DFT results

When the (112) surface of CoMoB2 (Pnma, no. 62) (non-spin-polarized) is calculated with GGA-PBEsol, the surface energy per unit area is 3.09 J m-2.